{"compound": "intermediate of the gas-phase ligand exchange Ru(EtCp)(dmpd) + Al(CH3)3 → Ru(EtCp)(CH3) + Al(dmpd)(CH3)2", "system": "singlet, with both the old and the new bonds; dmpd: 2,4-dimethylpentadienyl", "method": "ωB97X-D3(BJ)", "entropy change from the isolated reactants at 298 K and 1 bar [J/(mol K)]": -209.0, "d(Ru–Al) of the additional bond between the reactants [Å]": 2.46, "Ru–Al Mayer BO (additional inter-reactant bond)": 0.41, "q_Hirshfeld (first reactant fragment) [e]": 0.18}
{"compound": "zinc-blende GaSb", "system": "Ru interstitial defect (Ru_{i})", "method": "r2SCAN+rVV10", "shortest Ru–Ga separation, defect charge 0 [Å]": 2.59}